At the MACE-MPA-0 (machine-learned potential) level, ordered Sn0.5Si0.25Ge0.25O2 (C2, monoclinic) shows a VRH shear modulus G of 18.40 GPa, a Young's modulus (Voigt–Reuss–Hill average) of 40.68 GPa, a max. Γ phonon freq. (computed cell) of 943.1 cm^-1, a Hill-averaged Poisson ratio of 0.105, a polycrystalline P-wave velocity of 3.430 km/s and a shear sound speed (polycrystalline) of 2.278 km/s. According to MACE-MPA-0 (machine-learned potential), KIrTeSe (C2/m, monoclinic) has a VRH shear modulus G of 22.85 GPa, a Young's modulus (Voigt–Reuss–Hill average) of 58.95 GPa, a max. Γ phonon freq. (computed cell) of 187.7 cm^-1, an excess enthalpy over a mechanical mixture of R-3m KIrTe2 and R-3m KIrSe2 of 27.36 meV per atom, a Hill-averaged Poisson ratio of 0.290 and a polycrystalline P-wave velocity of 3.322 km/s. At the PET-MAD-S 1.6+D3(BJ) (machine-learned potential) level, Te4BiAs3Cl4 (Cm, monoclinic) shows a VRH shear modulus G of 15.82 GPa, a Young's modulus (Voigt–Reuss–Hill average) of 39.35 GPa, a max. Γ phonon freq. (computed cell) of 255.9 cm^-1, an excess enthalpy over a mechanical mixture of P63mc TeAsCl and P63mc TeBiCl of 2.285 meV per atom and a Hill-averaged Poisson ratio of 0.244. At the PET-OMat-S (machine-learned potential) level, Cs4Co2Se3SF2 (Cm, monoclinic) shows a VRH shear modulus G of 21.01 GPa, a Young's modulus (Voigt–Reuss–Hill average) of 53.83 GPa, a max. Γ phonon freq. (computed cell) of 279.7 cm^-1, an excess enthalpy over a mechanical mixture of P-3m1 Cs2CoS2F and P-3m1 Cs2CoSe2F of 2.807 meV per atom, a Hill-averaged Poisson ratio of 0.281 and a polycrystalline P-wave velocity of 3.578 km/s.